compound; case; method; remark; result
amorphous indium gallium zinc oxide with an atomic ratio of In:Ga:Zn = 4:1:1; "O atom (neighbours In at 2.02 Å (which has 5 O), In at 2.13 Å (5 O), In at 2.15 Å (5 O); 3.08 Å from the defect) at interstitial H (charge -1; as H on metal; nearest metals Zn at 1.8 Å, In at 1.8 Å, Zn at 3.2 Å, Ga at 3.4 Å and Ga at 3.7 Å)"; LAK on r2SCAN geometries; "such values missed their lab check; a learned potential made the glass; usually not the lowest form at this charge; includes a lasting rearrangement of the glass"; "¹⁷O QCC (C_Q) 5.14 MHz; asymmetry parameter of the nuclear quadrupole interaction 0.38"
amorphous Ga2O3; "O atom (bonded to 3 Ga; 2.59 Å from the defect) (the lower in coupling of 2 such) at an O vacancy holding one H (charge -1; as H on metal; the missing O was bonded to 3 Ga; nearest metals Ga at 1.9 Å, Ga at 2.0 Å, Ga at 2.2 Å, Ga at 3.0 Å and Ga at 3.2 Å)"; r2SCAN meta-GGA; "such values missed their lab check; a learned potential made the glass; metals trap two of the electrons"; "¹⁷O QCC (C_Q) 4.97 MHz; asymmetry parameter of the nuclear quadrupole interaction 0.45"
a-In-Ga-O (cation ratio In:Ga = 2:1); O atom (bonded to 3 In and 1 Ga at 1.93 to 2.49 Å), defect-free quenched configuration #4; LAK on r2SCAN geometries; "such values missed their lab check; a learned potential made the glass; the sign means little, as η is near 1"; ¹⁷O QCC (C_Q) -3.55 MHz
a-In-Ga-O (cation ratio In:Ga = 3:1); "O atom (bonded to 2 In and 1 Ga; 2.80 Å from the defect) at interstitial H (charge -1; as H on metal; nearest metals Ga at 1.7 Å, In at 2.3 Å, Ga at 2.9 Å, Ga at 3.2 Å and In at 3.3 Å)"; r2SCAN meta-GGA; "such values missed their lab check; a learned potential made the glass; usually not the lowest form at this charge"; "¹⁷O QCC (C_Q) 5.64 MHz; asymmetry parameter of the nuclear quadrupole interaction 0.18"
amorphous indium gallium zinc oxide with an atomic ratio of In:Ga:Zn = 1:4:1; "O atom (bonded to 1 Ga and 1 Zn; to 1 In, 1 Ga and 1 Zn without the defect; 1.43 Å from the defect) at interstitial H (charge -1; as a hydroxyl; nearest metals Zn at 2.4 Å, Ga at 2.5 Å, In at 2.6 Å, Zn at 2.7 Å and Zn at 2.7 Å)"; LAK on r2SCAN geometries; "such values missed their lab check; a learned potential made the glass; it may ionize in a larger cell; metals trap two of the electrons, and in HSE06 such forms are almost never as stable as charge +1"; ¹⁷O QCC (C_Q) -5.68 MHz
a-Ga-Zn-O (cation ratio Ga:Zn = 2:1); "O atom (bonded to 3 Ga; 3.89 Å from the defect) at interstitial H (charge +1; as a hydroxyl; nearest metals Zn at 2.3 Å, Ga at 2.4 Å, Zn at 2.8 Å, Ga at 3.0 Å and Ga at 3.1 Å)"; HSE06 on r2SCAN geometries; "such values missed their lab check; a learned potential made the glass"; ¹⁷O QCC (C_Q) 6.76 MHz
amorphous indium gallium zinc oxide with an atomic ratio of In:Ga:Zn = 2:1:1; "O atom (bonded to 2 In and 1 Ga; 2.65 Å from the defect) at interstitial H (charge +1; as a hydroxyl; nearest metals Zn at 2.6 Å, In at 2.7 Å, In at 3.0 Å, In at 3.0 Å and In at 3.0 Å)"; r2SCAN meta-GGA; "such values missed their lab check; a learned potential made the glass; includes a lasting rearrangement of the glass"; "¹⁷O QCC (C_Q) 3.81 MHz; asymmetry parameter of the nuclear quadrupole interaction 0.40"
a-In-Ga-O (cation ratio In:Ga = 1:2); "O atom (bonded to 2 In and 1 Ga; 3.04 Å from the defect) at an O vacancy holding two H (charge +2; as one H on metal and a hydroxyl; the missing O was bonded to 2 In and 1 Ga; nearest metals Ga at 1.9 Å, In at 2.7 Å, Ga at 3.0 Å, Ga at 3.2 Å and In at 3.4 Å)"; LAK on r2SCAN geometries; "such values missed their lab check; a learned potential made the glass"; ¹⁷O QCC (C_Q) 5.40 MHz